PBEsol predicts that the (110) surface of Y2Sc3 (I4/mmm) (4.8 Å film) has a mean distance to the nearest neighbour of 3.064 Å, a distance between the film's outermost nuclei of 2.341 Å and a shortest distance between two atoms of 2.980 Å.
r2SCAN gives a (110)-oriented In₅Sc₄Ti surface (No. 123) (d_slab = 4.4 Å) a mean distance to the nearest neighbour of 3.020 Å, a distance between the film's outermost nuclei of 2.372 Å and a shortest distance between two atoms of 2.798 Å.
r2SCAN predicts that a (112̄0)-oriented AsHfPZr surface (No. 187) (d_slab = 7.4 Å) has a mean distance to the nearest neighbour of 2.542 Å, a distance between the film's outermost nuclei of 5.951 Å and a shortest distance between two atoms of 2.458 Å.
r2SCAN gives a (101̄0)-oriented AlCu₂IrSc₄ surface (No. 166) (d_slab = 4.0 Å) a mean distance to the nearest neighbour of 2.583 Å, a distance between the film's outermost nuclei of 3.071 Å and a shortest distance between two atoms of 2.478 Å.